DFT results

Q: What does CHGNet 0.3.0 (machine-learned potential) give for trigonal ZnCd5O6 (No. 157)?
A: The shear modulus (Hill average) is 21.16 GPa, the Young's modulus (Hill average) is 58.76 GPa, the energy of mixing from ZnO and CdO in the P63mc structure is 4.083 meV/atom, the Poisson's ratio (Hill average) is 0.389, the longitudinal speed of sound in a polycrystal is 4.334 km/s and the transverse speed of sound in a polycrystal is 1.849 km/s.

Task: estimate the r2SCAN+rVV10 result for a titanium-for-scandium substitution (Ti_Sc) (4-fold site) in rhombohedral CaMgSc4O8 (No. 160) (substituted fraction x = 1/16) (remark: doubtful: the run may have ended in a false, metastable or unconverged electronic or spin state).
Answer: substitution energy 2.33 eV

Task: estimate the PBEsol result for tetragonal HfFeNiSi2 (No. 119).
Answer: computed band gap 0.00 eV

Q: What does mTASK give for rhombohedral V4W (0001) (No. 166) (t_film = 13.0 Å)?
A: The density of states within about 0.2 eV of the Fermi level is 1.304 states/eV per atom.

Q: What does HSE06 give for hexagonal TaMoSi (10-10) (No. 189) (t_film = 17.9 Å) (remark: doubtful: it includes the strain energy of another functional's geometry)?
A: The surface energy is 3.05 J/m2.

Task: estimate the HISS result for a tin-for-germanium substitution (Sn_Ge) in rhombohedral Sr3GeN3 (No. 148) (substituted fraction x = 1/6).
Answer: computed gap between filled and empty levels 1.052 eV

Task: estimate the r2SCAN result for monoclinic VPt4Pd2 (100) (No. 12) (t_film = 8.6 Å).
Answer: work function 4.87 eV

Task: estimate the r2SCAN+SOC result for a lithium-for-palladium substitution (Li_Pd) in tetragonal BaPdGa6 (No. 123) (substituted fraction x = 1/4).
Answer: density of states within about 0.4 eV of the Fermi level 0.292 states/eV per atom

Task: estimate the PBEsol result for monoclinic CaH4O2Br2 (No. 12).
Answer: formation energy -1.48 eV/atom

Task: estimate the r2SCAN result for monoclinic Ag2HgGeS3Te (010) (No. 8) (t_film = 8.0 Å).
Answer: electron affinity 4.28 eV

Q: What does r2SCAN+D3(BJ)-ATM give for a gallium-for-germanium substitution (Ga_Ge) (9-fold site) in orthorhombic Y5Ge6 (No. 65) (Ga doping level: 8.33%) (remark: doubtful: the cells may differ in a second way, such as a distortion that only some of them made, so their differences needn't come from the stated change)?
A: The density of states within about 0.4 eV of the Fermi level is 0.401 states/eV per atom.

Q: What does PBEsol give for orthorhombic La3Pd (100) (No. 62) (t_film = 3.6 Å)?
A: The surface energy is 1.11 J/m2.

Q: What does PBEsol give for IrCo3Ni (R3m)?
A: The transverse speed of sound in a polycrystal is 3.226 km/s and the elastic Debye temperature is 474.9 K.

Task: estimate the Stillinger-Weber (force field) result for monoclinic Zn3Cd5S8 (No. 6).
Answer: shear modulus (Hill average) 35.01 GPa, Young's modulus (Hill average) 89.56 GPa, highest zone-centre vibration of the computed cell 442.6 cm⁻¹, energy of mixing from CdS and ZnS in the R3m structure 18.66 meV/atom, Poisson's ratio (Hill average) 0.279 and longitudinal speed of sound in a polycrystal 4.976 km/s

Q: What does PBEsol give for a fluorine-for-oxygen substitution (F_O) (14-fold site) in orthorhombic La3SiN3O2 (No. 42) (substituted fraction x = 1/8) (remark: doubtful)?
A: The net spin moment of the cell is 0.287 μB and the largest spin moment on one atom is 0.018 μB.

Task: estimate the PBEsol result for Sn4Ge4SeSTe6 (Pm).
Answer: mean distance from S to its 6 nearest neighbours 2.857 Å and mean distance from Se to its 6 nearest neighbours 2.904 Å

Task: estimate the LDA result for a neutral sulfur monovacancy (V_S) (site 2 of 5) in monoclinic Hf4S5Se2Te (No. 8) (24-atom cell, μ_i = μ_i(pure element)) (remark: doubtful: it includes the strain energy of another functional's geometry).
Answer: formation energy 4.48 eV

Task: estimate the LDA result for trigonal La3In2Ga (10-10) (No. 164) (t_film = 4.7 Å).
Answer: work function 3.26 eV

Task: estimate the r2SCAN result for a neutral aluminum antisite on the arsenic site (Al_As) in triclinic In2Al2AsSb3 (No. 1) (supercell size: 32 atoms).
Answer: mean outward shift of the defect site's first shell of neighbours 0.029 Å and largest shift of a host atom 0.156 Å

Task: estimate the HSE06 result for a (111) film of Cr2Pt6B (about 14 Å thick (on the ordered crystal's own axes), with Mo for the outermost Cr).
Answer: computed band gap 0.00 eV

Task: estimate the HSEsol result for orthorhombic MgRhSi2 (No. 63).
Answer: density of states within about 0.4 eV of the Fermi level 0.222 states/eV per atom

Q: What does HSE06 give for a ruthenium-for-iridium substitution (Ru_Ir) in monoclinic La5Ir2O12 (No. 12) (substituted fraction x = 1/4) (remark: doubtful: the cell isn't fully relaxed)?
A: The substitution energy is -2.76 eV.

Q: What does HSE06 give for tetragonal Ta3V2C5 (110) (No. 139) (t_film = 8.7 Å)?
A: The computed band gap is 0.00 eV.

Task: estimate the PBEsol result for tetragonal Ti2Ir (100) (No. 139) (t_film = 6.1 Å).
Answer: density of states within about 0.2 eV of the Fermi level 1.254 states/eV per atom